With PBE, we obtain for KYCr2O6 in No. 123 an enthalpy of formation of -2.24 eV/atom.